Calculated properties

compound, system, method, remark, out-of-plane IR intensity per cell [km/mol]
"hydroxylated α-cristobalite SiO₂(101) (single silanols, 4.9 OH/nm²)", "band of the O-H stretch of OH bonded to Hf and Si (one mode per cell) at the reacting site before the step O-HfCl(OH)2* + H2O → O-Hf(OH)3* + HCl (earlier: HfCl4 binds at O-H and loses Cl as HCl, then H2O replaces the grafted group's Cl with OH, releasing HCl (twice)), 1.6 nm² cell", r2SCAN+rVV10, not checked against measurements, 12